MACE-MPA-0 (machine-learned potential) gives ZrScN2 (P4/mmm) an energy of mixing ΔE_mix (reference states: ScN and ZrN, both in space group Fm-3m) of -43.46 meV per atom.